DFT results

[HSE12] Mg2MnSe3 (No. 44) (remark: not the ground state): net magnetic moment μ = 0.83 μ_B/atom
[DFT (LDA)] Cr2AgS4 (001) (No. 12), 5.3 Å thick film (remark: doubtful): net magnetic moment μ = 0.00 μ_B/atom
[SOGGA] Fe2Pt2PdNi3 (No. 12): net magnetic moment μ = 1.18 μ_B/atom
[DFT-PBEsol] GdPt2Si2 (P4/nmm), (100) surface, 8.3 Å film: net magnetic moment μ = 1.40 μ_B/atom